Computed values

Q: What does DFT (PBEsol) give for TiTaAl2 [Pmmm, no. 47]?
A: The lattice parameter a is 2.813 Å, the cell length b is 4.061 Å, the cell length c is 5.614 Å, the crystallographic density D_x is 7.321 g/cm3 and the average nearest-neighbour interatomic distance is 2.797 Å.

Task: estimate the PET-OMat-S (machine-learned potential) result for K3NaAg8 [P3m1].
Answer: volume per atom 24 Å3/atom